DFT results

Task: estimate the r2SCAN+rVV10 result for trigonal ZrTeS (P-3m1).
Answer: bulk elastic modulus 31 GPa

Task: estimate the r2SCAN meta-GGA result for SmTiGe (I4/mmm).
Answer: bulk elastic modulus 86 GPa

Task: estimate the r2SCAN meta-GGA result for rhombohedral Ta6Al7 (R-3m).
Answer: bulk elastic modulus 171 GPa

Task: estimate the r2SCAN+rVV10 result for rhombohedral BaC2O2N2 (barium cyanate) (R-3c).
Answer: bulk elastic modulus 53 GPa

Q: What does r2SCAN meta-GGA give for half-Heusler HoPtSb?
A: The bulk elastic modulus is 112 GPa.

Task: estimate the r2SCAN meta-GGA result for hexagonal HfMn6Ge6 (P6/mmm).
Answer: bulk elastic modulus 147 GPa

Q: What does r2SCAN meta-GGA give for monoclinic Zr3BiTe (P2_1/m)?
A: The bulk elastic modulus is 74 GPa.

Q: What does r2SCAN+rVV10 give for tetragonal HfMoN (P4/nmm)?
A: The bulk elastic modulus is 274 GPa.

Q: What does r2SCAN+rVV10 give for monoclinic MgCdZn2S4 (Pc)?
A: The bulk elastic modulus is 71 GPa.

Q: What does r2SCAN meta-GGA give for orthorhombic HfSi (hafnium monosilicide) (Cmcm)?
A: The bulk elastic modulus is 161 GPa.

Task: estimate the r2SCAN meta-GGA result for Ti3NbPb2C2 (P3m1).
Answer: bulk elastic modulus 125 GPa

Task: estimate the r2SCAN+D4 result for monoclinic Sb3Te2 (C2/m).
Answer: bulk elastic modulus 24 GPa